DFT results

LAK with a full core hole on r2SCAN geometries predicts that an O atom (neighbours Zn at 1.91 Å (which has 4 O), Zn at 2.01 Å (5 O), Zn at 2.06 Å (4 O), In at 2.12 Å (6 O)) in amorphous In-Zn-O with In:Zn = 1:2 (defect-free quenched configuration #7, spectral broadening 1 eV, measured ZnO peak used as the energy calibration standard) (remark: such values missed their lab check; a learned potential made the glass) has a peak energy of the O K-edge absorption (5th of 5 peaks) of 546.9 eV.